First-principles data

r2SCAN gives Bi substituting for Te (site 1 of 2) in SnGe2SeTe2 (Cm) (1 in 8) a ΔE_sub of 0.97 eV.

PET-OMat-S (machine-learned potential) predicts that a Hf dopant on a Ta site in C2 Nb1 Ta2 (#166) (1 in 14) has a ΔE_sub of -0.17 eV.